According to r²SCAN, SnSbTe₃ (space group P2₁/m) has a weight gain in the first step of magnesium uptake of 1.0 %.
At the r²SCAN level, Pr3Rh2Tl3 (space group P-62m) shows a weight gain in the first step of magnesium uptake of 4.5 %.
According to r²SCAN, Hf₂Te (space group P6₃/mmc) has a weight gain in the first step of magnesium uptake of 5.0 %.